Calculated properties

## amorphous SiOₓ with x = 1.5 (modelled as Si44O66), reaction Si-O + HCl → Si-Cl + H-O of one molecule with one Si-O bond, at one 1.63 Å bond picked as typical, with the attacked Si bonded to 3 O and 1 Si, and the leaving O to 2 Si at an angle of 146° to the bond, in the product
r2SCAN+rVV10 results
remark: the glass is a bond-switching model; the attacked bond doesn't fully break
Si···O separation of the attacked centre and the leaving atom: 2.02 Å
d(Si–Cl) between the attacked atom and the Cl from the molecule: 2.23 Å
interatomic distance between the reacting molecule's Cl and the migrating H: 3.70 Å
distance between the leaving O and the transferred H: 0.98 Å

## compacted amorphous SiO<sub>2</sub>, reaction Si-O + H2 → Si-H + H-O of one molecule with one Si-O bond, reacted state of a reactive Si–O bond of 1.65 Å, one chosen for a low product, attacked Si bound to 4 O, leaving O bound to 2 Si, angle 124° to the bond
r2SCAN+rVV10 results
remark: the glass is a bond-switching model
Si···O separation of the attacked centre and the leaving atom: 3.46 Å
r(Si_attacked–H_mol) for the molecule's attacking atom: 1.45 Å
distance d(H–H) between the molecule's attacking atom and the atom being transferred: 2.09 Å
distance between the leaving O and the transferred H: 0.97 Å

## Hf<sub>2</sub>Si<sub>2</sub>O<sub>5</sub>N<sub>2</sub> with an amorphous structure, reaction Si-O + H2 → Si-H + H-O of one molecule with one Si-O bond, after reaction at a typical Si–O bond with length 1.63 Å and Si–O–Si angle 132°, attacked Si initially having 1 O and 3 N neighbors, leaving O having 2 Si
r2SCAN+rVV10 results
remark: a learned potential made the glass; the attacked bond doesn't fully break
Si···O separation of the attacked centre and the leaving atom: 1.83 Å
r(Si_attacked–H_mol) for the molecule's attacking atom: 1.49 Å
distance d(H–H) between the molecule's attacking atom and the atom being transferred: 2.98 Å
distance between the leaving O and the transferred H: 1.02 Å

## ZrSiO<sub>4</sub> with an amorphous structure, reaction Si-O + NH3 → Si-NH2 + H-O of one molecule with one Si-O bond, d(Si–O) = 1.64 Å, chosen as typical, attacked SiO_4 site, leaving O coordinated by 1 Si and 2 Zr (113°, 132° to the bond), molecule beside the bond, unreacted
r2SCAN+rVV10 results
remark: a learned potential made the glass; other bonds change too
Si···O separation of the attacked centre and the leaving atom: 1.64 Å
d(Si–N) between the attacked atom and the N from the molecule: 5.58 Å
interatomic distance between the reacting molecule's N and the migrating H: 1.02 Å
distance between the leaving O and the transferred H: 6.29 Å